Simulation summary

[DSH] SrMgS2O8 (R-3), F substituting for O (3-fold site), 1 in 24 (remark: doubtful): computed widest gap in the density of states around EF = 5.651 eV
[DFT-HSE06] La₃Rh₇Au₂ (C2/m, No. 12), point defect La_{Rh}⁰ (6-fold site), relative to the pure elements, supercell of 36 atoms (remark: doubtful: it includes the strain energy of another functional's geometry): formation energy = 1.4 eV
[DFT-PBEsol] Co₂GaAl, (110) film, roughly 8 Å in thickness, outermost Al sites occupied by Hf: electronic density of states near the Fermi level (within about 0.2 eV) = 0.576 states/eV per atom
[rSCAN] Pd₂Al (Pnma, No. 62), point defect Mo_{Pd} (site 2 of 2), 12.5% Mo-doped: electronic density of states near the Fermi level (within about 0.4 eV) = 0.526 states/eV per atom
[DFT-PBEsol] SrInAlTe₄ (P4/nbm, No. 125): average volume per atom = 34 Å³ per atom
[HSE12] Cs2MoOF5, (100) film, about 10 Å thick ({110} on the underlying cubic axes), with Br for the outermost F: largest atomic spin magnetic moment = 0.557 μB
[DFT-HSE06] TiNbMoGa (P4mm), Ge substituting for Ga, 1 in 8: electronic density of states near the Fermi level (within about 0.4 eV) = 0.329 states/eV per atom
[BLYP] CsSrCl3 (P4/mbm), (100) surface, 3.9 Å film: electron affinity χ = 1.3 eV
[DFT-PBEsol] VMoN2 (P-6m2), Ta substituting for V, 1 in 9: substitution energy = 0.4 eV
[PBEsol+D3] SrHg₃ (P6₃/mmc, No. 194), point defect Ba_{Sr}, 25% Ba-doped: electronic density of states near the Fermi level (within about 0.4 eV) = 0.526 states/eV per atom
[DFT-r2SCAN] W₂MoGe₃Si₃ (Cm, No. 8), point defect V_{Si}⁰ (next to 3 Ge, 2 Mo, 2 Si and 3 W), supercell of 27 atoms: average outward relaxation of the first-neighbor shell around the defect = -0.020 Å, maximum change in position of a host atom = 0.154 Å
[MACE-MPA-0 (machine-learned potential)] Sn₆AsTe₃S₂ (C2/m, No. 12), (010)-oriented surface, film thickness 19.1 Å: surface energy per unit area = 0.2 J/m²
[HSEsol] Ti₄CP₂N (P3̄m1, No. 164), (112̄0)-oriented surface, film thickness 6.3 Å: electronic density of states near the Fermi level (within about 0.2 eV) = 0.332 states/eV per atom
[MEAM (force field)] Ni₂Cu₁₃ (P1̄, No. 2), (100)-oriented surface, film thickness 8.1 Å: surface energy per unit area = 1.5 J/m²
[DFT-PBEsol] HfZrCoNi (Amm2, No. 38), (110)-oriented surface, film thickness 3.8 Å: vacuum work function = 3.9 eV
[DFT-PBEsol] Zr₄PtAg (P4/mmm, No. 123), point defect Zr_{Ag}⁰, supercell of 24 atoms: electronic density of states near the Fermi level (within about 0.4 eV) = 0.808 states/eV per atom
[DFT-HSE06] PbSnS₂ (P1̄, No. 2), point defect V_{Pb}⁰, relative to the pure elements, supercell of 32 atoms (remark: doubtful: it includes the strain energy of another functional's geometry): formation energy = 0.9 eV
[DFT-PBEsol] Co₅Pd₃ (R3m, No. 160), (112̄0)-oriented surface, film thickness 6.5 Å: vacuum work function = 4.6 eV
[HSE06+D3] SnPtO₄ (C2/m, No. 12), sheet, layer count 2: computed minimum direct energy gap = 3.889 eV
[r2SCAN+SOC] Sn₃CuAg₂ (R3̄c, No. 167): electronic density of states near the Fermi level (within about 0.4 eV) = 0.356 states/eV per atom, energy of mixing ΔE_mix (reference states: SnCu and SnAg, both in space group P63/mmc) = 29.75 meV/atom
[DFT-PBEsol] Cs₃MnCl₅ (I4/mcm, No. 140), point defect V_{Cl}⁰ (next to 6 Cs), supercell of 36 atoms: total spin moment per cell = 19 μB, largest atomic spin magnetic moment = 4.054 μB
[r2SCAN+D3(BJ)] Te2As2S (P-1), sheet, 1 layer: cleavage energy = 0.3 J/m²
[DFT-PBEsol] CoNiGe₄ (Fmmm, No. 69), point defect Al_{Ge}, site fraction 1/16: substitution energy = -0.6 eV
[r2SCAN-L] Ag₁₂Zn₃Al (P4/mmm, No. 123): electronic density of states near the Fermi level (within about 0.4 eV) = 0.294 states/eV per atom
[r2SCAN+D3(BJ)-ATM] HfSbSe₄ (C2/m, No. 12), point defect V_{Hf}⁰, supercell of 36 atoms: electronic density of states near the Fermi level (within about 0.4 eV) = 0.471 states/eV per atom
[DFT-PBEsol] YRhAl₄Ge₂ (R3̄m, No. 166), (112̄0)-oriented surface, film thickness 4.1 Å: electronic density of states near the Fermi level (within about 0.2 eV) = 0.331 states/eV per atom
[vdW-DF-cx] hexagonal YGaO₃ (P6₃cm, No. 185), point defect Se_{Ga}, site fraction 1/6 (remark: doubtful: differences from other cells or methods may come from unequal k-meshes, smearings or other settings): largest atomic spin magnetic moment = 0.518 μB
[DFT-PBEsol] Nb₅Ru₆Pd (Immm, No. 71), (010)-oriented surface, film thickness 10.1 Å: vacuum work function = 4.3 eV
[DFT-HSE06] Al₆As₅Sb (R3, No. 146), point defect Sb_{As}⁰ (site 3 of 3), supercell of 48 atoms: computed widest gap in the density of states around EF = 2.002 eV, computed energy of the lowest unoccupied state relative to the highest occupied state = 2.002 eV
[DFT-PBEsol] RbCl₂F (P4/mmm, No. 123), point defect V_{F}⁰, relative to the pure elements, supercell of 32 atoms: formation energy = 2.6 eV
[DFT-r2SCAN] rock salt tin arsenide, point defect Hᵢ⁰, supercell of 32 atoms: electronic density of states near the Fermi level (within about 0.4 eV) = 0.319 states/eV per atom
[AM05] Zr2VCoCu2 (C2/m): average volume per atom = 15 Å³ per atom